Computed values

(0001)-oriented β-HfNCl surface | r²SCAN+rVV10 | electron affinity χ from a semilocal functional 4.31 eV | semilocal IP 6.79 eV